ordered Sn0.5Si0.5O2(010) surface [Cmmm], 12.9 Å film; PBE0@PBE; ionization energy: 8.98 eV